H4 Rb2 Zn1 (Pnma, no. 62) by r²SCAN => hole mass (along a) 1.4 m_e, hole mass (along b) 4.5 m_e, hole mass (along c) 5.7 m_e
Hg1 Te1 (Pnma, no. 62) by r2SCAN+rVV10 => electron mass (along b) 0.099 m_e, electron mass (along c) 0.14 m_e, electron mass (along a) 0.63 m_e [expt.: Hg1 Te1 (F-43m): electron mass 0.029 m_e (5.1e+17 carriers per cm³, 300 K, at Fermi level, degenerate n-type, transverse magnetic field thermopower); Hg1 Te1 (phase not stated): electron mass 0.03 m_e (bulk, approximate value)]
Cd1 F1 H1 O1 (P212121, no. 19) by r²SCAN => volume 11.5 Å³ per atom
Br5 Cs2 F1 Re1 (I4mm, no. 107) by r2SCAN+rVV10 => sizes of spin moments (with spin-orbit coupling, Re) 1.30 μB
As1 Na4 Sb3 Se8 (R-3m, no. 166) by r2SCAN+rVV10 => mean Bader basin volume (Na) 9.6 Å³, mean Bader basin volume (Sb) 21.7 Å³, mean Bader basin volume (As) 18.0 Å³, mean Bader basin volume (Se) 34.3 Å³
Ca7 O2 Sb3 (I4/mmm, no. 139) by r²SCAN => nearest neighbours (Ca–O) 2.35 Å, nearest neighbours (Ca–Sb) 3.17 Å
Bi1 Cu1 Ir1 O6 (Pc, no. 7) by r2SCAN shifted to the HSE06 gap => refractive index at 589 nm (nearly perpendicular to the bc plane) 2.42, refractive index at 589 nm (along b) 3.16, refractive index at 589 nm (at 3° from c) 3.76
Ni2 Si1 Y2 (C2/c, no. 15) by r²SCAN => electrons per atom (filled shells, Y 4d) 2.2, band centre from the Fermi level (filled shells, Y 4d) -2.38 eV, electrons per atom (filled shells, Ni 3d) 8.9, band centre from the Fermi level (filled shells, Ni 3d) -2.14 eV, electrons per atom (filled shells, Si 3p) 3.2, band centre from the Fermi level (filled shells, Si 3p) -3.27 eV
Cu1 Fr5 O2 Po1 (P4/mmm, no. 123) by r2SCAN+rVV10 => volume 39.5 Å³ per atom
Ge2 In2 La1 (P-3m1, no. 164) by r²SCAN => field gradient Vzz (La) 1.49 ×10²¹ V/m², field gradient's asymmetry (La) 0.00, quadrupole coupling size (La) 7.40 MHz, highest NQR line (La) 1.59 MHz, field gradient Vzz (In) -1.65 ×10²¹ V/m², field gradient's asymmetry (In) 0.00
SrLaY2Ru (P4/mmm) by r²SCAN => states at the Fermi level per eV per atom of its element (Sr 4d) 0.54, states at the Fermi level per eV per atom of its element (La 5d) 0.85, states at the Fermi level per eV per atom of its element (La 4f) 0.098, states at the Fermi level per eV per atom of its element (Y 4d) 0.57, states at the Fermi level per eV per atom of its element (Ru 4d) 0.25
Hf2CuGa2 (C2/m) by r²SCAN => electrons per atom (filled shells, Hf 5d) 3.0, band centre from the Fermi level (filled shells, Hf 5d) -2.01 eV, electrons per atom (filled shells, Cu 3d) 9.6, band centre from the Fermi level (filled shells, Cu 3d) -3.63 eV, electrons per atom (filled shells, Ga 4s) 1.1, band centre from the Fermi level (filled shells, Ga 4s) -7.04 eV
C17H12ClNO (P-1) by r2SCAN+rVV10 => electrons per atom (filled shells, N 2p) 3.7, band centre from the valence band top (filled shells, N 2p) -6.06 eV, electrons per atom (filled shells, Cl 3p) 5.1, band centre from the valence band top (filled shells, Cl 3p) -3.48 eV
Ge1 Nb1 Y1 (I4/mmm, no. 139) by r²SCAN => field gradient Vzz (Y) -2.12 ×10²¹ V/m², field gradient's asymmetry (Y) 0.00, field gradient Vzz (Nb) -1.46 ×10²¹ V/m², field gradient's asymmetry (Nb) 0.98, quadrupole coupling size (Nb) 11.3 MHz, highest NQR line (Nb) 1.73 MHz
Ba3 Zn4 (Cmcm, no. 63) by r²SCAN => interband ε2 (0.5 eV) 63, interband ε2 (0.75 eV) 52, interband ε2 (1 eV) 39, interband ε2 (1.25 eV) 29, interband ε2 (1.5 eV) 21, interband ε2 (2 eV) 13
Au1 F1 H2 Rb4 (P2/m, no. 10) by r2SCAN+rVV10 => volume 28.6 Å³ per atom
Ca2 N4 Pu1 U1 (P2/m, no. 10) by r²SCAN => electrons per atom (filled shells, Pu 5f) 5.1, band centre from the Fermi level (filled shells, Pu 5f) -1.21 eV, electrons per atom (filled shells, N 2p) 4.1, band centre from the Fermi level (filled shells, N 2p) -3.29 eV
Ga1 In1 O5 Sn1 (P2/m, no. 10) by r²SCAN => elastic constant (C44) 71.1 GPa, elastic constant (C55) 54.7 GPa, elastic constant (C66) 73.2 GPa, elastic constant (C15) 31.2 GPa, elastic constant (C25) -4.5 GPa, elastic constant (C35) 0.8 GPa
Ba3 Bi4 Zn2 (C2/m, no. 12) by r2SCAN+rVV10 => nearest neighbours (Zn–Bi) 2.86 Å, nearest neighbours (Ba–Bi) 3.42 Å
Ca2 Cd3 O5 (C2/m, no. 12) by r²SCAN => hole mass (along b) 0.70 m_e, hole mass (at 22° from [101]) 5.2 m_e, hole mass (at 22° from [10−1]) 29 m_e
Mg2 Mn1 O6 Ta1 (P1, no. 1) by r2SCAN+U => elastic constant (C44) 84.0 GPa, elastic constant (C55) 96.3 GPa, elastic constant (C66) 97.3 GPa, elastic constant (C14) 3.7 GPa, elastic constant (C15) -6.8 GPa, elastic constant (C16) 14.6 GPa
CaFeCoP2 (I-4m2) by r²SCAN => bulk modulus 90 GPa
As2 Sc3 (Pnma, no. 62) by r²SCAN => interband ε2 (3 eV) 12, interband ε2 (5 eV) 8.8
Cu2 Se4 W1 (P-42m, no. 111) by r2SCAN+rVV10 => electron mass (in the ab plane) 1.2 m_e, electron mass (along c) 0.67 m_e